Compound; Space group; System; Method; E(ε) − E(0) [meV per atom]; Mean in-plane stress σ∥ (positive = tensile) [GPa]
orthorhombic Nb4AsP3; Pmm2, #25; under biaxial strain of -4.5% in the (001) plane, other dimensions fixed; PET-MAD-S 1.6 (machine-learned potential); 95.08; -22.94